First-principles data

- WCu [P4/mmm], (110) face, 3.7 Å thick film: PBE γ_surf 2.08 J/m^2